Computed values

3C-SiC, iron incorporated on the carbon sublattice, charge +3, 3 unpaired electrons, Fe relaxed off the site, like an interstitial beside a vacancy; PBEsol (remark: from a small supercell, whose images affect the defect strongly); distance from Fe to Si (the 7th nearest Si among the neighbors of Fe and of its starting site): 3.69 Å; stretching force constant between Fe and Si (the 7th nearest Si among the neighbors of Fe and of its starting site): -0.9 eV/Å²